Calculated properties

## gaseous SiF3(NCO), name: trifluoro(isocyanato)silane
G0W0@ωB97X-D3(BJ)//ωB97X-D3(BJ) results
remark: not checked against measurements
BE of occupied level 9 (levels counted from the highest, degeneracies grouped): 21.9 eV
BE of occupied level 10 (levels counted from the highest, degeneracies grouped): 30.2 eV
BE of occupied level 11 (levels counted from the highest, degeneracies grouped): 35.2 eV
BE of occupied level 12 (levels counted from the highest, degeneracies grouped): 38.3 eV
BE of occupied level 13 (levels counted from the highest, degeneracies grouped): 39.2 eV

## freestanding (111)-oriented ZrO2 thin film 6 cation layers thick, cut from the ferroelectric orthorhombic Pca2_1 phase, polar along c, 1×2 in-plane supercell, 2 ion pairs adsorbed (OH⁻ on the positive side, H⁺ on the negative side), 2 substitutional lanthanum on zirconium sites and 1 oxygen vacancy per 92 Å² supercell, dopants in the cation plane nearest the positive polar surface
r²SCAN on r²SCAN+rVV10 geometries results
remark: not checked against measurements
ΔE_sol(La) (hex. La2O3 in, monoclinic ZrO2 out): -1.438 eV per La

## Ia-3 phase of In2O3 in which boron substitutes for 6.25% of the indium atoms (1.9×10²¹ dopants per cm³), uncharged dopants in a regular array, each next to 6 oxygen atoms, r2SCAN lattice as before doping, point symmetry 1 at the dopant, SOC ignored
HSE06 on r²SCAN geometries results
remark: this method missed its lab check; another form is close in energy, and other methods may prefer it; other states lie between the host-like edges
calculated bandgap shift upon doping, measured between the host-like band edges: 0.031 eV

## amorphous In-Ga-Zn oxide (In:Ga:Zn = 3:1:1), In atom (with a share of the trapped electrons; neighbours O at 2.15, 2.17 and 2.26 Å; nearest metal Zn at 2.52 Å; 2.68 Å from the defect) at interstitial H (charge -1; as a hydroxyl; nearest metals In at 2.4 Å, In at 2.7 Å, In at 2.7 Å, In at 3.0 Å and Ga at 3.2 Å)
HSE06 ΔSCF on r²SCAN geometries results
remark: not checked against measurements; a learned potential made the glass; the structure isn't a minimum in HSE06; it may ionize in a larger cell; metals trap two of the electrons, and in HSE06 such forms are almost never as stable as charge +1; without the cell's charged background, about 0.2 eV higher per unit of positive charge
In 3d binding energy relative to the average for indium in the defect-free film: -0.40 eV